SrSnPb2 (space group P4/mmm) was studied in SCAN (remark: doubtful: it includes the strain energy of another functional's geometry), where its energy of mixing from SrPb3 and SrSn3 in the Pm-3m structure equals 7.733 meV/atom.